We ran HSE06 hybrid DFT on an oxygen vacancy in an O-rich Mo(110)/m-HfO2(010)/Mo(110) stack (5.6 additional O per nm²) (3-fold Hf-coordinated site in m-HfO2, 7.3 Å from the electrode's outermost plane at interface 2, 9.4×10¹³ cm⁻²) (remark: one site in one model; not checked against measurements) and found that its formation energy at the Fermi energy of the electrode, using the O2 molecule as the chemical potential reference is 6.55 eV, its O scavenging energy with the electrode interior taking up this site's O interstitially (negative = energy gain) is 6.04 eV and its relocation energy of oxygen from this site to the nearest interface (negative if favorable) is 2.79 eV.

We ran HSE06 hybrid DFT on Cl_O in an amorphous-SiO2 stack between Ru(0001) electrodes carrying 1.1×10¹⁴ additional O per cm² (within the amorphous SiO2 layer, d = 9.8 Å from the electrode's outermost plane, interface 2, 2 Si neighbours, 10.5×10¹³ cm^-2) (remark: one site in one model; the defect moves or rebonds away from this site; a lone defect's would differ; run without spin; not checked against measurements) and found that its formation energy with EF at the electrode Fermi level, relative to Cl2 and O2 molecules is 5.39 eV.

We ran HSE06 hybrid DFT on oxygen vacancy in TiN(001)/monoclinic HfO2(010)/TiN(001) capacitor stack with 7.5 nm⁻² of additional oxygen (3-fold Hf-coordinated site in m-HfO2, 7.4 Å from the electrode's outermost plane at interface 1, 9.4×10¹³ cm⁻²) (remark: one site in one model; a lone defect's would differ; not checked against measurements) and found that its formation energy at the Fermi energy of the electrode, using the O2 molecule as the chemical potential reference is 5.93 eV, its energy change for transferring the O from this site into the electrode in place of an inner N, which shifts towards or into the interface (negative when favourable) is 5.36 eV, its oxygen scavenging energy of this site, with the O filling an existing N vacancy of the electrode (negative = favorable) is 1.19 eV and its relocation energy of oxygen from this site to the nearest interface (negative if favorable) is 3.67 eV.

When a V_O in an a-SiO2 stack with Mo(110) electrodes on both sides and 1.8 excess O/nm² (within the amorphous SiO2 layer, d = 3.6 Å from the electrode's outermost plane, interface 2, 2 Si neighbours, 8.9×10¹³ cm^-2) is calculated with r2SCAN meta-GGA (remark: one site in one model; includes a wider rearrangement of the stack; not checked against measurements), the formation energy at the Fermi energy of the electrode, using the O2 molecule as the chemical potential reference is 5.27 eV and the O scavenging energy with the electrode interior taking up this site's O interstitially (negative = energy gain) is 4.31 eV.

We ran r2SCAN meta-GGA on interstitial O in a stack of monoclinic ZrO2(010) between TiN(001) electrodes (4.1 Å inside the electrode from interface 1, 9.2×10¹³ per cm²) (remark: one site in one model; the defect moves or rebonds away from this site; only metastable here; not checked against measurements) and found that its formation energy at the Fermi energy of the electrode, using the O2 molecule as the chemical potential reference is 1.49 eV.

We ran r2SCAN meta-GGA on the N site occupied by O in a stack of amorphous SiO2 between two TaN(001) contacts with an extra 4.0 O per nm² (outermost electrode layer at interface 1, site coordinated by 5 Ta, 8.0×10¹³ cm⁻²) (remark: one site in one model; not checked against measurements) and found that its formation energy with EF at the electrode Fermi level, relative to O2 and N2 molecules is -1.83 eV.

We ran HSE06 hybrid DFT on a V_O defect in the TaN(001)–m-HfO2(001)–TaN(001) sandwich (3-fold Hf-coordinated site in m-HfO2, 6.2 Å from the electrode's outermost plane at interface 2, 7.5×10¹³ cm⁻²) (remark: one site in one model; not checked against measurements) and found that its formation energy at the Fermi energy of the electrode, using the O2 molecule as the chemical potential reference is 6.66 eV, its O scavenging energy with the electrode interior taking up this site's O interstitially (negative = energy gain) is 4.60 eV, its oxygen scavenging energy of this site, with the O filling an existing N vacancy of the electrode (negative = favorable) is 4.19 eV and its relocation energy of oxygen from this site to the nearest interface (negative if favorable) is 1.00 eV.

When a V_O in an a-SiO2 stack with W(110) electrodes on both sides and 1.8 excess O/nm² (within the amorphous SiO2 layer, d = 7.5 Å from the electrode's outermost plane, interface 1, 2 Si neighbours, 8.8×10¹³ cm^-2) is calculated with r2SCAN meta-GGA (remark: one site in one model; includes a wider rearrangement of the stack; not checked against measurements), the formation energy at the Fermi energy of the electrode, using the O2 molecule as the chemical potential reference is 5.70 eV, the O scavenging energy with the electrode interior taking up this site's O interstitially (negative = energy gain) is 6.11 eV and the relocation energy of oxygen from this site to the nearest interface (negative if favorable) is 1.46 eV.

When a Ti vacancy in a stack of orthorhombic Hf0.5Zr0.5O2 between TiN(111) electrodes with 5.6 more O per nm² (in the electrode's outer plane at interface 1, at a site bonded to 3 N + 3 O, 6.3×10¹³ per cm²) is calculated with DFT (PBEsol) (remark: one site in one model; not checked against measurements), the formation energy at the electrode's Fermi level (against hcp Ti) is 1.92 eV.

When interstitial O in a stack of monoclinic HfO2(010) between Pt(111) electrodes (1.9 Å from the electrode's outer plane at interface 2, 9.4×10¹³ per cm²) is calculated with DFT (PBEsol) (remark: one site in one model; not checked against measurements), the formation energy at the Fermi energy of the electrode, using the O2 molecule as the chemical potential reference is -2.73 eV.

We ran HSE06 hybrid DFT on the N vacancy in TiN(001)/a-Al2O3/TiN(001) (in the interfacial atomic layer of the electrode at interface 1, 1 Al and 5 Ti nearest neighbours, areal density 8.6×10¹³ cm⁻²) (remark: one site in one model; not checked against measurements) and found that its formation energy at the Fermi energy of the electrode, using the N2 molecule as the chemical potential reference is 3.45 eV.

When the oxygen interstitial in an orthorhombic Hf0.5Zr0.5O2 capacitor with W(001) electrodes (1.9 Å from the terminating plane of the electrode at interface 1, density per area 7.5×10¹³ cm⁻²) is calculated with DFT (PBEsol) (remark: one site in one model; not checked against measurements), the formation energy at the Fermi energy of the electrode, using the O2 molecule as the chemical potential reference is -4.91 eV.

When an O vacancy in a stack of amorphous HfO2 and amorphous SiO2 between TiN(001) electrodes with 1.7 more O per nm² (interface 1 (with the amorphous HfO2), 2.1 Å from the electrode's outermost plane, site with 2 Hf + 1 Ti neighbours, 8.6×10¹³ per cm²) is calculated with HSE06 hybrid DFT (remark: one site in one model; the defect moves or rebonds away from this site; not checked against measurements), the formation energy at the Fermi energy of the electrode, using the O2 molecule as the chemical potential reference is 5.81 eV, the O scavenging energy with the electrode interior taking up this site's O interstitially (negative = energy gain) is 7.44 eV, the oxygen scavenging energy of this site, with the O filling an existing N vacancy of the electrode (negative = favorable) is 1.83 eV and the relocation energy of oxygen from this site to the nearest interface (negative if favorable) is 1.30 eV.

When oxygen vacancy in Mo(110)/a-Al2O3/Mo(110) stack (within the amorphous Al2O3 layer, d = 7.3 Å from the electrode's outermost plane, interface 2, 3 Al neighbours, 8.9×10¹³ cm^-2) is calculated with HSE06 hybrid DFT (remark: one site in one model; not checked against measurements), the formation energy at the Fermi energy of the electrode, using the O2 molecule as the chemical potential reference is 5.87 eV, the O scavenging energy with the electrode interior taking up this site's O interstitially (negative = energy gain) is 5.46 eV and the relocation energy of oxygen from this site to the nearest interface (negative if favorable) is 2.14 eV.

We ran r2SCAN meta-GGA on oxygen vacancy in Pt(111)/a-ZrO2/Pt(111) stack (within the amorphous ZrO2 layer, d = 9.6 Å from the electrode's outermost plane, interface 1, 4 Zr neighbours, 9.9×10¹³ cm^-2) (remark: one site in one model; includes a wider rearrangement of the stack; a lone defect's would differ; not checked against measurements) and found that its formation energy at the Fermi energy of the electrode, using the O2 molecule as the chemical potential reference is 2.53 eV, its O scavenging energy with the electrode interior taking up this site's O interstitially (negative = energy gain) is 3.43 eV and its relocation energy of oxygen from this site to the nearest interface (negative if favorable) is 1.01 eV.

We ran r2SCAN meta-GGA on interstitial oxygen in an a-Al2O3 stack contacted on both sides by TaN(001) electrodes (1.8 Å from the terminating plane of the electrode at interface 2, density per area 8.0×10¹³ cm⁻²) (remark: one site in one model; not checked against measurements) and found that its formation energy at the Fermi energy of the electrode, using the O2 molecule as the chemical potential reference is -5.56 eV.